crystal	symmetry	functional	remark	mixing enthalpy with respect to R3̄m AgAlO₂ and R3̄m AgGaO₂ [meV per atom]
monoclinic GaAl₂Ag₃O₆	C2/m, no. 12	AM05	doubtful: it includes the strain energy of another functional's geometry	4.368